transition-state theory on optB88-vdW//r²SCAN+rVV10 predicts that the reaction N-H* + Hf(NEtMe)4 → N-Hf(NEtMe)3* + HNEtMe (Hf(NEtMe)4 = tetrakis(ethylmethylamido)hafnium) at a full inhibitor layer of butanal (bound by butanal → C4H8O*; 0.9 per nm²) on non-crystalline Si3N4 with 4.3 surface NH2 and 4.3 surface NH per square nanometer (1.16 nm² cell, gas at 10 Pa) (remark: not checked against measurements; crowded by its periodic images; its edge-sharing tetrahedra may be unusually reactive; one patch of a glass that a learned potential made; the slab has a lower form; with estimated vibrations) has a Arrhenius activation energy of the reaction from the adsorbed state (250 °C) of 0.60 eV and a log10 of the rate constant of the reaction from the adsorbed state in s⁻¹ (250 °C) of 5.3.
PBEsol ΔSCF on HSE06 geometries predicts that an O atom (bonded to 1 H at 0.96 Å and 1 Si at 1.62 Å with an angle of 118°; 4.5 Å into the amorphous SiO2 from the interface) in a stack of SiO2 on Si(111) (remark: atoms' shifts narrowly missed their lab check; one small model of the interface) has a core-level O 1s binding-energy shift (relative to the mean line inside the amorphous SiO2) of 0.36 eV, an initial-state part of the O 1s shift (relative to the mean line inside the amorphous SiO2) of 0.03 eV and a final-state (screening) part of the O 1s shift (relative to the mean line inside the amorphous SiO2) of 0.33 eV.
DD-PBE0 predicts that F on O's site in amorphous In-Zn oxide (In:Zn = 5:1) (at an O site originally bonded to In at 2.06 Å, In at 2.13 Å, In at 2.24 Å) (remark: a learned potential made the glass; not checked against measurements; one site in one model) has a reaction energy of filling the O vacancy (negative if favourable) (from ½F2, charge 0 when empty and +1 when filled, Fermi level at the conduction band minimum) of -4.62 eV.
B2GP-PLYP-D3(BJ)//ωB97X-D3(BJ) predicts that the gas-phase electron-impact dissociative ionization HfCl2I + e⁻ → I⁺ + HfCl2 + 2e⁻ (remark: not checked against measurements; includes a large, rough spin-orbit shift; spin-contaminated) has a thermochemical threshold energy at 0 K of 14.06 eV.
transition-state theory on optB88-vdW//r²SCAN+rVV10 gives bis(ethylcyclopentadienyl)ruthenium adsorbed on a full inhibitor layer of 3-hexyne (bound by hexyne → C6H9* + ½ H2; 3.3 per nm²), less one molecule per cell, on clean Mo(110) (1.54 nm² cell) (remark: not checked against measurements; with estimated vibrations) a Arrhenius activation energy of molecular desorption (250 °C) of 0.76 eV, a log10 of the rate constant of molecular desorption in s⁻¹ (150 °C) of 9.1, a log10 of the rate constant of molecular desorption in s⁻¹ (250 °C) of 10.9 and a log10 of the rate constant of molecular desorption in s⁻¹ (350 °C) of 12.1.
r²SCAN+rVV10 predicts that SiMe2(NMe2)2 adsorbed on fluorinated β-Ga2O3(010), with 2.9 terminal F and 8.7 bridging F per nm² (coverage 0.73 per nm², intact) (remark: the surface is metastable, as it has a lower form) has a net Bader charge on the adsorbate of 0.44 e and a vacuum level shift on adsorption of -1.54 eV.
r²SCAN on r²SCAN+rVV10 geometries gives a surface Ru atom (bonded to 9 Ru, and to B and Cl of the adsorbate; 0.1 Å above the adsorbate-free surface's top heavy atom; one of 2 alike) beside reacted BCl3 (split into BCl2 (on Ru) and Cl (on Ru)) on bare Ru(0001) (coverage 0.99 per nm²) (remark: other products may be lower) a Bader charge of Ru (ground state) of 0.07 e and a Bader charge of Ru (with the core hole, counting its charge) of -0.22 e.
hybrid DFT (HSE06) gives a hydrogen–nitrogen defect pair (H_i–N_i) in 4H-silicon carbide (in its lowest form at each charge) (remark: not checked against measurements) a change in formation energy at a hydrostatic volume change of -1.5% (charge 0) of 276 meV, a change in formation energy at a hydrostatic volume change of +1.5% (charge 0) of -267 meV, a change in formation energy at -2% biaxial strain in the (001) plane (charge 0) of 770 meV, a change in formation energy at +2% biaxial strain in the (001) plane (charge 0) of -719 meV, a change in formation energy at -1% strain under uniaxial stress along [100] in the most favourable orientation (charge 0) of 29 meV and a change in formation energy at +1% strain under uniaxial stress along [100] in the most favourable orientation (charge 0) of -204 meV.